First-principles data

Compound & System & Theory & Remark & Cu–F nearest-neighbour bond length for charge +2 [Å] & Cu–F nearest-neighbour bond length for charge +1 [Å] \\
\hline
cubic CaF$_2$ & Cu interstitial defect & HSE06 hybrid DFT & this charge state isn't settled & 1.97 & 2.29 \\